Simulation summary

Task: estimate the r2SCAN+rVV10 result for a gain peak (mostly the symmetric C-H stretch of CH3 bonded to C) in the infrared difference spectrum (after less before, reacting groups only, field normal to the surface, 20 cm-1 line width) of the step AsH2C(CH3)3(g) → AsHC(CH3)3* + H* (at two bonded surface atoms (bare Al and bare As)) on clean AlAs(110) (in-plane cell area of 1.4 nm²) (remark: not checked against measurements; the product may have lower forms).
Answer: increase in infrared intensity per cell (equivalent single line of the same height) 44 km/mol

Q: What does ωB97M-V without VV10//ωB97X-D3(BJ) give for gaseous TaFCl3 (name: trichlorofluorotantalum)?
A: The permanent electric dipole moment is 0.32 D.

Task: estimate the r2SCAN+rVV10 result for the reaction Ca-O + H2O → Ca-OH + H-O of one molecule with one Ca-O bond in amorphous CaMgSi2O6 (at one 2.45 Å bond picked for a low transition state and for a low product, with the attacked Ca bonded to 5 O, and the leaving O to 1 Si, 1 Mg and 1 Ca at angles of 98° and 137° to the bond, in the product) (remark: a learned potential made the glass; other bonds change too).
Answer: net Bader charge of the calcium atom under attack 1.62 e, Bader charge of the leaving oxygen -1.52 e, Bader effective charge of the O atom originating from the molecule -1.44 e and QTAIM charge of the transferred H atom 0.68 e

Task: estimate the LAK + Boltzmann transport with a constant relaxation time result for Y2RhSi3 (space group P63/mmc) (r2SCAN-optimized geometry) (remark: the same calculation in r2SCAN missed its lab check on Hall coefficients for a constant mean free path).
Answer: ordinary Hall effect (OHE) coefficient in a weak a-axis magnetic field at 295 K (negative for electrons) 3.60 ×10⁻¹⁰ m³/C, ordinary Hall resistivity per unit field ρH/B at 295 K for weak B along c (negative for electron-like conduction) 28.9 ×10⁻¹⁰ m³/C and directionally averaged low-field Hall coefficient R0 at T = 295 K 12.0 ×10⁻¹⁰ m³/C

Task: estimate the r2SCAN-D4//ωB97X-D3(BJ) result for the gas-phase dissociative ionization e⁻ + InCl3(NMe3) → InCl2(NMe3)⁺ + Cl + 2 e⁻ (remark: not checked against measurements).
Answer: 0 K thermochemical limit for the reaction 10.80 eV

Q: What does LC-ωPBE-D3(BJ)/SMD//B3LYP-D4 give for the aqueous cleavage of the B-F bond of [B(OH)F2-F]⁻ by acid hydrolysis with H3O⁺ (3 further explicit waters, etchant at 1 mol/L, dissociative path) (remark: this method missed its lab check; no saddle was found, so a constrained structure stands in for it)?
A: The Gibbs free energy of TS2 (B–O bond formation) relative to the separated reactants at 25 °C is 80.4 kJ/mol.

Task: estimate the HSE06 on r2SCAN+rVV10 geometries result for cubic rocksalt (B1) AlN with 8.33% erbium substitution on the cation sublattice (no applied stress, one SQS realization with cell contents Al44Er4N48) (remark: the same calculation in r2SCAN+rVV10 missed its lab check).
Answer: energy relative to the wurtzite-type (B4) structure 329.8 meV per formula unit

Task: estimate the DFT-r2SCAN result for Sc-doped wurtzite AlN with Sc on 16.7% of cation sites (no applied stress, one SQS realization with cell contents Al40Sc8N48).
Answer: √(C33^D/ρ) 9.89 km/s

Q: What does LAK on r2SCAN geometries give for a Zn atom (bonded to 4 O; 3.69 Å from the defect) at an O vacancy (charge 0; the missing O was bonded to 2 In, 1 Ga and 1 Zn; nearest metals Ga at 1.5 Å, Zn at 2.2 Å, In at 2.3 Å, In at 2.8 Å and Ga at 3.3 Å) in a-InGaZnO4 (cooling rate 270 K/ps) (remark: such values missed their lab check; a learned potential made the glass)?
A: The zinc-67 quadrupolar coupling C_Q is 24.6 MHz.

Q: What does ωB97X-D3(BJ) give for the gas-phase silylation TS for RuCl2(CO)3 + Si2H6 → Ru(SiH3)Cl(CO)3 + SiH3Cl (on the singlet potential energy surface)?
A: The length of the breaking Ru–Cl bond is 2.43 Å, the Mayer bond order (MBO) of the Ru–Cl bond being broken is 0.55, the breaking-bond distance r(Si–Si) is 2.88 Å, the Mayer BO (Si-Si, breaking) is 0.22, the incipient Ru–Si bond distance is 2.44 Å and the Mayer bond order (MBO) of the Ru–Si bond being formed is 0.75.

Task: estimate the CCSD(T)//ωB97X-D3(BJ) result for the gas-phase ion-pair formation e⁻ + YMe2(OH) → YMe(OH)⁺ + CH3⁻ + e⁻ (remark: not checked against measurements).
Answer: 0 K thermochemical limit for the reaction 8.46 eV

Q: What does DFT-PBEsol give for diffusion of the Cu vacancy along the coincidence interface of Al-terminated θ-CuAl2(001) with O-terminated α-quartz SiO2(0001) (matched at 3:5 surface cells, rotated by 15°, SiO2 strained by 3.5% and -0.4%) (remark: the same calculation in r2SCAN missed its lab check; an idealized interface)?
A: The [010] migration barrier is 1.73 eV, the [-100] migration barrier is 1.73 eV, the lowest activation energy for migration along the boundary minus that in the bulk is 0.95 eV and the migration barrier in the easiest direction minus the bulk's, plus the segregation energy is 0.27 eV.

Q: What does PBE0-D3(BJ) give for the gas-phase reaction Ru(dmbd)(CO)3 → Ru(dmbd)(CO)2 + CO (dmbd: 2,3-dimethylbutadiene) (remark: the same calculation in ωB97M-V missed its lab check)?
A: The reaction enthalpy at 298 K is 181.5 kJ/mol and the ΔS at 298 K and 1 bar is 167 J/(mol K).

Q: What does transition-state theory on r2SCAN+rVV10 give for HfCl4 adsorbed on a full inhibitor layer of butanethiol (bound by BuSH → C4H9* + S* + ½ H2; 2.7 per nm²) on bare W(110) (1.48 nm² cell, gas at 10 Pa) (remark: not checked against measurements; with estimated vibrations)?
A: The base-10 logarithm of the equilibrium fractional coverage of the intact adsorbate at 250 °C, without reactions is -7.7.

Task: estimate the rev-vdW-DF2//r2SCAN+rVV10 result for the reaction Hf(MeCp)2Me(OMe) → Hf(MeCp)2(OMe)* + Me* (Hf(MeCp)2Me(OMe) = methoxo(methyl)bis(methylcyclopentadienyl)hafnium) on bare TiN(100) slab (A = 1.16 nm² per cell) (remark: r2SCAN+rVV10 missed its lab check on barriers; a higher saddle may lie on the way; crowded by its periodic images).
Answer: activation energy from the adsorbed state 0.66 eV and ETS relative to the separated reactants -0.40 eV

Q: What does PBEsol at r2SCAN's lattice give for the complex formed by Nb replacing Hf and H in an interstitial position in monoclinic HfO2 (space group P21/c) (q = 0, point group C1)?
A: The H–Nb bond length at the defect is 1.738 Å.

Q: What does DFT-r2SCAN give for Si on Al's site at the threading edge (a-type) dislocation in AlN (space group P63mc) (Burgers vector 1/3⟨11-20⟩, line along [0001], glide plane (1-100), core structure: 4 ring, one defect per 10.0 Å of line)?
A: The dNN(Si) at the dislocation core, q = +1 is 1.71 Å, the Löwdin charge on Si at the dislocation core in charge state +1 is 1.47 e, the distance of the lowest-energy site from the dislocation core centre, charge state +1 is 2.4 Å and the excess Voronoi cell volume in the defect-free core at its preferred segregation site (charge state +1) is -8.9 %.

Q: What does DFT-PBEsol give for Pt5AgSi (space group P4/mmm)?
A: The lattice parameter along the a axis is 3.9126 Å and the unit cell dimension c is 7.0244 Å.

Task: estimate the DFT-r2SCAN result for In on Ga's site at the intrinsic stacking fault on (111) in GaN (space group F-43m) (in the q = 0 charge state).
Answer: Bader charge on In at the site closest to the fault plane 1.58 e, nearest-neighbour distance of In at the site closest to the fault plane 2.108 Å, Bader charge on In in the bulk-like region far from the fault 1.56 e, In nearest-neighbour distance far from the fault plane 2.106 Å and defect relaxation volume away from the fault, in the bulk-like region 7.5 Å^3

Q: What does DFT-HSE06 give for the complex formed by Al replacing Si and a vacant N site in beta-Si3N4 (charge -1, spin 1/2, on the N site with 3 Si at a mean 1.73 Å, about Cs symmetry, nucleus: Si with 3 N at 1.76 to 1.78 Å, with the most spin) (remark: the isotropic part lacks core polarization)?
A: The ²⁹Si principal hyperfine coupling constant (smallest in magnitude) is -696 MHz, the ²⁹Si principal hyperfine coupling constant (intermediate in magnitude) is -696 MHz and the largest-magnitude principal component of A(²⁹Si) is -799 MHz.

Task: estimate the HSE06 ΔSCF on r2SCAN+rVV10 geometries result for an N atom (in C4H12NO3Si; bonded to 2 C and Si; accepting an H bond from O) of the adsorbed product of the step O-SiMe2(NMe2)* + O3 → O-SiMe2(NMeCH2-OOOH)* (earlier: SiMe2(NMe2)2 binds at O-H and loses NMe2 as HNMe2) on α-cristobalite SiO2(101) with 4.9 single silanols per nm² (coverage 0.61 per nm²) (remark: not checked against measurements; the product may have lower forms).
Answer: N 1s binding energy shift relative to N bonded to 2 C and one Si in gas-phase SiMe2(NMe2)2 1.14 eV

Q: What does a mean-field microkinetic model on rev-vdW-DF2 (worse than guessing on published processes) give for thermal ALD of MoSi2 on Si-terminated tetragonal MoSi2(112) from MoH2Cp2, then SiHCl3, then H2 (doses: 10 Pa for 2 s then 100 Pa for 10 s then 100 Pa for 10 s, with 5 s purges) (remark: this model missed its lab check; growth from the precursor alone may be false; the model has no sink for the precursor's carbon, so any that stays limits growth; no growth of MoSi2, with solid SiC favoured; that may be false, as this functional puts deposition too far uphill)?
A: The net Mo gain per ALD cycle at a substrate temperature of 200 °C is 0.00 atoms/nm², the net Si gain per ALD cycle at a substrate temperature of 200 °C is 0.00 atoms/nm², the net Mo gain per ALD cycle at a substrate temperature of 300 °C is 0.00 atoms/nm², the net Si gain per ALD cycle at a substrate temperature of 300 °C is 0.00 atoms/nm², the net Mo gain per ALD cycle at a substrate temperature of 400 °C is 0.00 atoms/nm² and the net Si gain per ALD cycle at a substrate temperature of 400 °C is 0.00 atoms/nm².

Task: estimate the RPBE result for H interstitial at the Σ3 (111)[1-10] symmetric tilt grain boundary in CsCl-type NiAl (one segregated atom for every 0.57 nm² of boundary) (remark: not checked against measurements).
Answer: segregation energy at the most stable site, relative to an interstitial site in bulk NiAl (negative = favourable) -0.60 eV

Q: What does r2SCAN ΔSCF on r2SCAN+rVV10 geometries give for a Cl atom (in Cl2HMoO; bonded to Mo; one of 2 alike) of reacted MoO2Cl2 (split into Cl2HMoO (with H from the slab, on Si) and O (on Si)) on Si(100)-(2×1) with two H atoms per dimer, one at each end (0.85 nm⁻² coverage) (remark: not checked against measurements; other products may be lower)?
A: The initial-state component of the Cl 2p3/2 binding energy shift with respect to Cl bound to Mo in gaseous MoO2Cl2 is -0.79 eV.

Q: What does DFT-r2SCAN give for an O atom (bonded to 4 In; 3.38 Å from the defect) at an O vacancy (charge 0; the missing O was bonded to 3 In; nearest metals In at 1.7 Å, In at 2.1 Å, In at 2.3 Å, In at 3.3 Å and In at 4.0 Å) in amorphous form of In2O3 (remark: such values missed their lab check; a learned potential made the glass; the structure isn't a minimum in HSE06; it may ionize in a larger cell)?
A: The ¹⁷O C_Q is 2.32 MHz and the quadrupolar asymmetry is 0.37.

Q: What does r2SCAN on HSE06 geometries give for Cu replacing Si in sinoite (Si2N2O) (charge -2, spin 1/2, about C1 symmetry, nucleus: N with 2 Si at 1.64 Å and 1 Cu at 2.02 Å, 2.02 Å from the atom with the most spin) (remark: in a test radical the isotropic part was over 25% off the all-electron value)?
A: The a_iso(¹⁴N) is 6.55 MHz and the ¹⁴N dipolar HFCC A_dip (A∥ = A_iso + 2A_dip) is 1.85 MHz.

Q: What does r2SCAN-D4//PBE0-D3(BJ) give for the gas-phase reaction SiH3Cl → SiH3 + Cl?
A: The bond dissociation enthalpy at 298 K is 442.6 kJ/mol.

Q: What does optB88-vdW//rev-vdW-DF2 give for the bond scission of adsorbed CH2CHCH that gives CH2CCH* and H* on copper (111) (remark: not checked against measurements)?
A: The ΔE of reaction with adsorbates at infinite separation is 0.42 eV.

Q: What does r2SCAN+rVV10 give for wurtzite Al0.67Sc0.33N with substitutional Be (8.33% of cations) and substitutional O (8.33% of anions) (zero external stress, single Al28Sc16Be4N44O4 SQS cell, concerted ferroelectric switching via layered hexagonal geometry) (remark: this method missed its lab check; real films switch at far lower fields)?
A: The theoretical intrinsic coercivity from the steepest slope of the polarization-reversal path, forward is 11.5 MV/cm and the intrinsic coercive field from max. dE/dP along the path, backward switching is 12.4 MV/cm.

Q: What does HSE06 (relaxed in HSE06) give for V_O in amorphous Ga-Zn-O (Ga:Zn = 2:1 at. ratio) (EF at CBM, ½O2 as reference state, 168-atom structure no. 5) (remark: a learned potential made the glass; not checked against measurements; corrected for the glass's own relaxation)?
A: The formation energy of the energetically most favourable site, charge 0 is 2.87 eV.

Task: estimate the LC-ωPBE-D3(BJ)/SMD//B3LYP-D4 result for aqueous silicon–silicon bond oxidation in the SiF3–SiH3 cluster model of Si with peracetic acid as the oxidizer (stepwise oxidative pathway, 1 M etchant, 3 added explicit waters) (remark: this method missed its lab check; the change with temperature is unreliable).
Answer: common logarithm of the transition-state theory (TST) rate per bond per second in 1 molar etchant at 80 °C 0.7

Task: estimate the HSE06 on r2SCAN+rVV10 geometries result for non-polar orthorhombic (Pbcn) Hf0.5Zr0.5O2 with Gd on 6.25% of the cation sites and Ta on 6.25% of the cation sites (stress-free, one quasi-random Hf14Zr14Gd2Ta2O64 cell) (remark: not checked against measurements).
Answer: total energy difference with respect to the polar Pca2_1 polymorph 15.3 meV per formula unit